DFT results

Calculations on Al5W (space group P6_322) with r2SCAN yield a ρ_calc of 5.854 g cm⁻³, an average nearest-neighbour interatomic distance of 2.736 Å, an a-axis lattice constant of 4.863 Å, a unit cell dimension c of 8.829 Å and an average W-site bond length (12 nearest neighbors) of 2.770 Å. Measurements on Al5W (δ, hexagonal MoAl5-type) find a density of 5.71 g/cm³ (X-ray).

Calculations on ordered Mg0.25Hg0.75O (space group Amm2) with PBEsol yield a ρ_calc of 8.624 g cm⁻³, an average nearest-neighbour interatomic distance of 2.100 Å, an a-axis lattice constant of 3.529 Å, a length of lattice vector b of 8.982 Å, a unit cell dimension c of 8.384 Å and an average Hg-site bond length (4 nearest neighbors) of 2.255 Å.